1. reactant complex of the gas-phase protolysis CuI + (CH3)3CNH2 → Cu((CH3)3CNH) + HI, singlet: ωB97X-D3(BJ) interatomic distance R(Cu-I) for the bond cleaved during the reaction 2.38 angstrom, MBO(Cu–I) for the bond broken during the reaction 1.02, interatomic distance R(H-N) for the bond cleaved during the reaction 1.02 angstrom, MBO(H–N) for the bond broken during the reaction 0.96, separation of the copper and nitrogen atoms between which the reaction forms a bond 1.97 angstrom, MBO(Cu–N) for the bond formed during the reaction 0.50